Computed values

formula  symmetry  functional  V/N [Å³/atom]
Ru3 Ti5  Im-3m  GGA-PBEsol  14.5
Nb2TiSiC4  P3m1  vdW-DF3-opt2  12.9